Calculated properties

Compound	Theory	Valence band offset ΔE$_{v}$ (positive if lower in ZnO) [eV]	Conduction band offset ΔE$_{c}$ (positive if lower in ZnO) [eV]
ZnSiO$_{3}$(110)/ZnO(10$\bar{1}$0)	r²SCAN+rVV10 with HSE06 band edges	-1.64	1.39